DFT results

ZnCl2 adsorbed on Ir(111)
functional: rev-vdW-DF2
d(Zn_ads–Ir_surf), shortest: 2.57 Å
d(Cl_ads–Ir_surf), shortest: 2.51 Å
zinc–chlorine bond length in the adsorbate: 2.30 Å